First-principles data

According to HSE06, Y4RhAl [F-43m] has a Poisson's ratio (Hill average) of 0.290. At the optPBE-vdW level, rocksalt yttrium monotelluride [No. 225] shows a Poisson's ratio (Hill average) of 0.347, a longitudinal speed of sound in a polycrystal of 3.846 km/s, a transverse speed of sound in a polycrystal of 1.863 km/s and an elastic Debye temperature of 201.3 K. According to GGA-PBEsol, cubic CrAl12 [No. 204] has a Poisson's ratio (Hill average) of 0.239, a longitudinal speed of sound in a polycrystal of 7.604 km/s, a transverse speed of sound in a polycrystal of 4.455 km/s and an elastic Debye temperature of 584.1 K. According to GGA-PBEsol, cubic Y6Al2C [No. 225] has a Poisson's ratio (Hill average) of 0.209, a longitudinal speed of sound in a polycrystal of 5.229 km/s, a transverse speed of sound in a polycrystal of 3.171 km/s and an elastic Debye temperature of 359.2 K. According to GGA-PBEsol, cubic ZrBi [No. 198] has a Poisson's ratio (Hill average) of 0.275, a longitudinal speed of sound in a polycrystal of 4.065 km/s, a transverse speed of sound in a polycrystal of 2.264 km/s and an elastic Debye temperature of 261.0 K. At the r²SCAN level, orthorhombic Mn3FeZn2Al2 [No. 69] shows a Poisson's ratio (Hill average) of 0.237, a longitudinal speed of sound in a polycrystal of 5.828 km/s, a transverse speed of sound in a polycrystal of 3.422 km/s and an elastic Debye temperature of 476.5 K. According to PET-MAD-S 1.6 (machine-learned potential), cubic Pb3CdS4 [No. 221] has a Poisson's ratio (Hill average) of 0.290, a longitudinal speed of sound in a polycrystal of 3.752 km/s, a transverse speed of sound in a polycrystal of 2.041 km/s and an elastic Debye temperature of 230.8 K. According to GGA-PBEsol, cubic Ba2YSnO6 [No. 225] has a Poisson's ratio (Hill average) of 0.292. At the GGA-PBEsol level, cubic Ca2Rh6B [No. 225] shows a Poisson's ratio (Hill average) of 0.318, a longitudinal speed of sound in a polycrystal of 5.468 km/s, a transverse speed of sound in a polycrystal of 2.828 km/s and an elastic Debye temperature of 385.1 K. At the r²SCAN level, cubic Ba3CaO4 [No. 221] shows a Poisson's ratio (Hill average) of 0.281, a longitudinal speed of sound in a polycrystal of 5.053 km/s, a transverse speed of sound in a polycrystal of 2.789 km/s and an elastic Debye temperature of 342.3 K. According to r²SCAN, In2Si2O7 [Fd-3m] has a Poisson's ratio (Hill average) of 0.316, a longitudinal speed of sound in a polycrystal of 8.068 km/s, a transverse speed of sound in a polycrystal of 4.181 km/s and an elastic Debye temperature of 656.4 K. According to GGA-PBEsol, cubic LaScAl4 [No. 216] has a Poisson's ratio (Hill average) of 0.263.